When monoclinic NaLiCoSnO₄ in P2/m is calculated with SOGGA (remark: doubtful: it includes the strain energy of another functional's geometry), the E_form is -1.5 eV per atom.
When monoclinic Ga₂AlAsSe₃ in Cm is calculated with DFT-HSE06, the E_form is -0.7 eV per atom.
When InAl2P2Sb in P3m1 is calculated with DFT-PBEsol, the E_form is -0.2 eV per atom.
We ran DFT-PBEsol on orthorhombic CaTiN₂ in Pmmn and found that its E_form is -1.6 eV per atom.
We ran DFT-r2SCAN on monoclinic CsNaCdO₂ in C2/m and found that its E_form is -1.3 eV per atom.
We ran PET-MAD-S 1.6+D3(BJ) (machine-learned potential) on orthorhombic Rb₂Na₂TiTe₄ in C222 and found that its E_form is -1.1 eV per atom.
When orthorhombic Cu₂HgTe₂ in Pmmn is calculated with DFT-HSE06, the E_form is 0.0 eV per atom.
We ran PET-OMat-S (machine-learned potential) on hexagonal Mg₂HgBN₃ in P6₃/mmc and found that its E_form is -0.4 eV per atom.
When L12-ordered Fe₃Pt is calculated with r2SCAN+rVV10, the E_form is -0.1 eV per atom.
When TiAuAl in F-43m is calculated with DFT (LDA), the E_form is -0.5 eV per atom.
We ran DFT-PBEsol on CaMg5Sb4 in P-3m1 and found that its E_form is -0.5 eV per atom.
When hexagonal AuZn₅ in P6̄2m is calculated with MACE-MPA-0 (machine-learned potential), the E_form is -0.1 eV per atom.
When tetragonal TiRh₄Zn₂Mg in P4/mmm is calculated with DFT-PBEsol, the E_form is -0.6 eV per atom.
We ran r2SCAN+SOC on trigonal SrLaAg₂Sn₂ in P3̄m1 and found that its E_form is -0.6 eV per atom.
We ran DFT-HSE06 on rhombohedral Ca₂In₄SO₇ in R3m (remark: doubtful: it includes the strain energy of another functional's geometry) and found that its E_form is -1.9 eV per atom.
We ran PET-MAD-S 1.6 (machine-learned potential) on tetragonal SrMgLaIn in P4mm and found that its E_form is -0.4 eV per atom.
When tetragonal LiSr₂AsO in P4/mmm is calculated with WC, the E_form is -1.8 eV per atom.
When AgAsS in Pnma is calculated with PET-OMAD-S (machine-learned potential), the E_form is -0.1 eV per atom.
We ran mBEEF on tetragonal Hf₃Pt₃Ge₂C in I4̄m2 and found that its E_form is -0.6 eV per atom.
When cubic K₂PbZnF₆ in Fm3̄m is calculated with DFT (LDA), the E_form is -2.6 eV per atom.
When monoclinic In₃GaAl₂Sb₆ in Cm is calculated with DFT-r2SCAN, the E_form is -0.2 eV per atom.
We ran DFT-PBEsol on Ba3SnN in Pm-3m and found that its E_form is -0.6 eV per atom.
When Rb2Cd2F4BrCl in I4mm is calculated with SevenNet-0 (machine-learned potential), the E_form is -2.1 eV per atom.
When IrCu3 in Pmm2 is calculated with DFT-r2SCAN, the E_form is 0.1 eV per atom.
We ran DFT (LDA) on tetragonal Zn₂SnSiAs₄ in I4̄2m and found that its E_form is -0.1 eV per atom.
When Ca2AlSi3 in Imm2 is calculated with PBEsol+SOC (remark: doubtful: it includes the strain energy of another functional's geometry), the E_form is -0.4 eV per atom.
When InAlBP3 in Cm is calculated with DFT-r2SCAN, the E_form is -0.3 eV per atom.
When rhombohedral Ga₇P₅As₂ in R3m is calculated with DFT-r2SCAN, the E_form is -0.5 eV per atom.
We ran DFT-HSE06 on InGaPAs in Pmm2 (remark: doubtful: it includes the strain energy of another functional's geometry) and found that its E_form is -0.4 eV per atom.
We ran DFT-HSE06 on tetragonal Hf₂Te in I4/mmm and found that its E_form is -0.4 eV per atom.
When TaNbTiN3 in Amm2 is calculated with DFT (LDA) (remark: doubtful: it includes the strain energy of another functional's geometry), the E_form is -1.6 eV per atom.
When tetragonal SnGe₉ in I4̄m2 is calculated with DFT-HSE06, the E_form is 0.0 eV per atom.